First-principles data

A (10-10)-oriented surface of LiRhSe2 (P-3m1) (film thickness 16.3 Å) was studied in N12 (remark: doubtful), where its work function equals 4.87 eV. Within PBEsol, the (100) surface of MoIr2 (Pnma) (4.8 Å film) is found to have a near-Fermi-level density of states (DOS, window half-width ≈ 0.2 eV) of 1.103 states/eV per atom. Within HSE12s, TaNbCAs (P-6m2) is found to have a near-Fermi-level density of states (DOS, window half-width ≈ 0.4 eV) of 0.280 states/eV per atom. Within PBEsol, Ca2Rh2In7Sn (Pmm2) (pair in the middle configuration) is found to have a near-Fermi-level density of states (DOS, window half-width ≈ 0.4 eV) of 0.282 states/eV per atom.